Calculated properties

SnHg5Se5Te [P3m1] was studied in DFT (PBEsol), where its formation energy per atom equals -0.18 eV/atom. BiInF$_6$ [R$\bar{3}$] was studied in hybrid DFT (HSE06) (remark: doubtful), where its m$_e$* equals 0.55 m_e.